DFT results

According to r2SCAN+rVV10, NaAsSe<sub>2</sub> (Pm, monoclinic) has a magnetic moment of 0.00 μB/atom.

According to r2SCAN+rVV10, averaged at 300 K, LaFeN2 (I-42d) has a mean hole mass of 1.38 mₑ.